We ran PBEsol on orthorhombic FeMn3Ni9Pd2 (No. 44) and found that its density is 9.275 g/cm³, its mean distance to the nearest neighbour is 2.481 Å, its lattice constant a is 3.473 Å, its lattice constant b is 7.755 Å, its lattice constant c is 12.79 Å and its mean distance from Fe to its 12 nearest neighbours is 2.519 Å. When Na2TeF6 (P312) is calculated with PBEsol, the density is 3.455 g/cm³ and the mean distance from Na to its 6 nearest neighbours is 2.343 Å. We ran PBEsol on monoclinic Co3Cu3Ni5 (No. 8) and found that its density is 9.387 g/cm³, its mean distance to the nearest neighbour is 2.444 Å, its lattice constant a is 12.63 Å, its lattice constant b is 3.477 Å, its lattice constant c is 5.503 Å and its β of the conventional cell is 104.7 °. When orthorhombic O4SeTe (No. 26) is calculated with HSE06+D3, the density is 4.963 g/cm³, the lattice constant a is 5.205 Å and the mean distance from Te to its 3 nearest neighbours is 1.907 Å. Experiment gives O4SeTe (Cc) a density of 4.927 g/cm³ (X-ray diffraction). When monoclinic Ir6MnNb4Ru (No. 12) is calculated with r2SCAN, the density is 15.37 g/cm³, the mean distance to the nearest neighbour is 2.706 Å, the lattice constant a is 7.906 Å, the lattice constant b is 7.653 Å, the lattice constant c is 6.319 Å and the β of the conventional cell is 108.2 °. When orthorhombic Mo2Pd2TiV (No. 74) is calculated with r2SCAN, the density is 9.271 g/cm³, the mean distance to the nearest neighbour is 2.614 Å, the lattice constant a is 4.426 Å, the lattice constant b is 4.428 Å, the lattice constant c is 18.41 Å and the mean distance from V to its 14 nearest neighbours is 2.863 Å. When MgMnZn4Se6 (P-6) is calculated with r2SCAN, the density is 4.860 g/cm³, the mean distance to the nearest neighbour is 2.445 Å, the lattice constant a is 7.401 Å, the lattice constant c is 5.867 Å, the mean distance from Mn to its 5 nearest neighbours is 2.668 Å and the mean distance from Zn to its 5 nearest neighbours is 2.643 Å. We ran r2SCAN+D3(BJ) on monoclinic Pt3S3Se2Te (No. 8) and found that its density is 8.791 g/cm³, its mean distance to the nearest neighbour is 2.449 Å, its lattice constant a is 12.07 Å, its lattice constant b is 3.696 Å, its lattice constant c is 8.258 Å and its β of the conventional cell is 97.24 °.